DFT results

compound  symmetry  system  functional  remark  substitution energy [eV]
Si₆CGe₅  Pmm2  In_Si (site 2 of 4), 1 in 12  DFT-PBE  doubtful  -0.2